HSE06 ΔSCF on r²SCAN+rVV10 geometries predicts that a C atom (in C6H18N3Si; bonded to 3 H and N; one of 6 alike) of the adsorbed product of the step N-H* + SiH(NMe2)3 → N-Si(NMe2)3* + H2 on β-Si3N4(0001) with 6.0 NH2 and 6.0 NH per nm² (coverage 0.67 per nm²) (remark: its lab check passed, but had no case like this; the product may have lower forms) has a binding energy E_b of the carbon 1s level with respect to the vacuum level of the surface without adsorbates (calibrated to one measured line) of 290.04 eV.

r²SCAN ΔSCF on r²SCAN+rVV10 geometries gives a C atom (bonded to 2 O and C, and to O of the surface) of intact adsorbed CF3COOH on bare monoclinic HfO2(-111) (coverage 0.76 per nm²) (remark: its lab check passed, but had no case like this; at best metastable, as a reacted form is lower; a bond of the surface opens) a binding energy E_b of the carbon 1s level with respect to the vacuum level of the surface without adsorbates (calibrated to one measured line) of 294.81 eV.

HSE06 ΔSCF on r²SCAN+rVV10 geometries predicts that a C atom (in C2H6Ga; bonded to 3 H and Ga; one of 2 alike) of reacted GaMe3 (split into C2H6Ga (on F and O) and CH3 (on Zn)) on fluorinated ZnO(10-10) surface of wurtzite, 11.9 F per nm² (surface concentration Γ = 0.75 nm⁻²) (remark: its lab check passed, but had no case like this; the surface is metastable, as it has a lower form; other products may be lower) has a binding energy E_b of the carbon 1s level with respect to the vacuum level of the surface without adsorbates (calibrated to one measured line) of 289.89 eV.

r²SCAN ΔSCF on r²SCAN+rVV10 geometries predicts that a C atom (bonded to 3 H and C; one of 9 alike) of intact adsorbed Al(tBu)3 on α-cristobalite SiO2(101) with 4.9 single silanols per nm² (coverage 0.61 per nm²) (remark: its lab check passed, but had no case like this) has a binding energy E_b of the carbon 1s level with respect to the vacuum level of the surface without adsorbates (calibrated to one measured line) of 289.26 eV.